According to r2SCAN meta-GGA, an O vacancy with added N near the interface of amorphous Al2O3 on amorphous InGaZn4O7 (6.4 Å into the amorphous InGaZn4O7 from interface 1) (remark: one site in one model; the glass itself may hold the carrier; includes a wider rearrangement of the stack; the same calculation in HSE06 missed its lab check) has a (+3/+2) charge transition level above the VBM of amorphous InGaZn4O7 of 0.41 eV, a (+2/+1) charge transition level above the VBM of amorphous InGaZn4O7 of 0.58 eV, a (+2/-1) charge transition level above the VBM of amorphous InGaZn4O7 of 0.55 eV and a (+1/-1) charge transition level above the VBM of amorphous InGaZn4O7 of 0.54 eV.
At the HSE06 hybrid DFT level, an O vacancy with 2 N in place of 2 O beside it near the interface of amorphous HfO2 on amorphous InGaZn4O7 (0.2 Å into the amorphous HfO2 from interface 1) (remark: one site in one model; a metastable level; the glass itself may hold the carrier; the defect moves or rebonds away from this site; this method missed its lab check) shows a (+2/+1) charge transition level above the VBM of amorphous InGaZn4O7 of 2.23 eV.